DFT results

KZnPS4 [P21/m]
functional: DFT-HSE06
calculated bandgap: 3.17 eV